Q: What does WC give for VCoGe [P4/nmm]?
A: The lowest zone-centre optic mode frequency (negative when imaginary) is 110.4 cm-1.

Q: What does GGA-PBEsol give for LaCr₂AlO₆ [R3] (remark: not the ground state)?
A: The lowest zone-centre optic mode frequency (negative when imaginary) is 116.5 cm-1.

Q: What does PET-OMAD-S (machine-learned potential) give for BaCd₂P₂ [P-3m1] ((11-20) biaxial strain, ε = -3%)?
A: The lowest zone-centre optic mode frequency (negative when imaginary) is 71.86 cm-1.

Task: estimate the GGA-PBEsol result for Ti₂Mo₂C₃N [R-3m].
Answer: lowest zone-centre optic mode frequency (negative when imaginary) 101.0 cm-1

Task: estimate the SevenNet-0 (machine-learned potential) result for Ca₅Au₄Tl [P4/mmm].
Answer: lowest zone-centre optic mode frequency (negative when imaginary) 24.39 cm-1

Task: estimate the MACE-MPA-0 (machine-learned potential) result for CaAuCdGe₂ [I-4m2].
Answer: lowest zone-centre optic mode frequency (negative when imaginary) 33.01 cm-1

Task: estimate the GGA-PBEsol result for CsKZn2Sb2 [P-3m1].
Answer: lowest zone-centre optic mode frequency (negative when imaginary) 32.63 cm-1

Task: estimate the PET-OMat-S (machine-learned potential) result for MnFe₄Pt₄Ni [P4mm].
Answer: lowest zone-centre optic mode frequency (negative when imaginary) 43.98 cm-1

Q: What does SevenNet-0 (machine-learned potential) give for LiO2Cl [Cmcm] (remark: doubtful: it relaxed to a cell whose proportions differ from the given one's by over 8%)?
A: The lowest zone-centre optic mode frequency (negative when imaginary) is -58.80 cm-1.

Task: estimate the SevenNet-0 (machine-learned potential) result for Ta2Ti5 [C2/m].
Answer: lowest zone-centre optic mode frequency (negative when imaginary) 58.20 cm-1

Task: estimate the GGA-PBEsol result for HfZr2C2 [Immm].
Answer: lowest zone-centre optic mode frequency (negative when imaginary) 140.4 cm-1

Q: What does PET-OMat-S (machine-learned potential) give for EuAg₂GeSi [I4mm]?
A: The lowest zone-centre optic mode frequency (negative when imaginary) is 83.44 cm-1.

Q: What does GGA-PBEsol give for RbInP [C2/m]?
A: The lowest zone-centre optic mode frequency (negative when imaginary) is 60.34 cm-1.

Q: What does MACE-MPA-0 (machine-learned potential) give for Ca₂NiAu₃Ga₄ [P-4m2]?
A: The lowest zone-centre optic mode frequency (negative when imaginary) is 13.28 cm-1.

Task: estimate the HSE12s result for Ti₅Ni₃ [Im-3m].
Answer: lowest zone-centre optic mode frequency (negative when imaginary) -111.5 cm-1

Q: What does GGA-PBEsol give for WPdSi [Pnma]?
A: The lowest zone-centre optic mode frequency (negative when imaginary) is 70.03 cm-1.

Task: estimate the GGA-PBEsol result for NbWMo₄ [Cmmm].
Answer: lowest zone-centre optic mode frequency (negative when imaginary) 159.5 cm-1

Q: What does rVV10 give for Pd₃Nb₂S₈ [P-3m1]?
A: The lowest zone-centre optic mode frequency (negative when imaginary) is 71.69 cm-1.

Task: estimate the PET-OMat-S (machine-learned potential) result for Ga₆BP₆Sb [R3m].
Answer: lowest zone-centre optic mode frequency (negative when imaginary) 35.81 cm-1

Task: estimate the EAM (force field) result for hcp Ru.
Answer: lowest zone-centre optic mode frequency (negative when imaginary) 159.4 cm-1

Q: What does PET-MAD-S 1.6 (machine-learned potential) give for BaAgZn6 [P4/mmm]?
A: The lowest zone-centre optic mode frequency (negative when imaginary) is 13.35 cm-1.

Q: What does HSE12 give for NbRuCo [P6₃/mmc]?
A: The lowest zone-centre optic mode frequency (negative when imaginary) is 123.1 cm-1.

Task: estimate the GGA-PBEsol result for Sc₂GaSb [Cmcm].
Answer: lowest zone-centre optic mode frequency (negative when imaginary) 49.61 cm-1

Task: estimate the SevenNet-0 (machine-learned potential) result for Zr₂Co₆B [Fm-3m].
Answer: lowest zone-centre optic mode frequency (negative when imaginary) 75.13 cm-1

Q: What does GGA-PBEsol give for Al₃NiRh [P3m1]?
A: The lowest zone-centre optic mode frequency (negative when imaginary) is 188.5 cm-1.

Task: estimate the AM05 result for Rb2SI4 [I4/mmm].
Answer: lowest zone-centre optic mode frequency (negative when imaginary) 22.71 cm-1

Task: estimate the HSE result for Nb₃Mo₃PbGe [R3].
Answer: lowest zone-centre optic mode frequency (negative when imaginary) 104.9 cm-1

Q: What does r²SCAN give for Mg₃Co₄Ga [P4/mmm] (remark: doubtful: it relaxed to a cell whose proportions differ from the given one's by over 8%)?
A: The lowest zone-centre optic mode frequency (negative when imaginary) is 94.90 cm-1.

Q: What does MACE-MPA-0 (machine-learned potential) give for YSc4GaN6 [P3m1]?
A: The lowest zone-centre optic mode frequency (negative when imaginary) is 79.73 cm-1.

Q: What does PET-OMat-S+D3(BJ) (machine-learned potential) give for COTe [R3m]?
A: The lowest zone-centre optic mode frequency (negative when imaginary) is 109.4 cm-1.

Q: What does r²SCAN give for Ti₃Au [Pm-3m] (in the Ti₃Cu lattice)?
A: The lowest zone-centre optic mode frequency (negative when imaginary) is 166.5 cm-1.

Q: What does GGA-PBEsol give for TiNi₂Au [P4/mmm]?
A: The lowest zone-centre optic mode frequency (negative when imaginary) is 87.77 cm-1.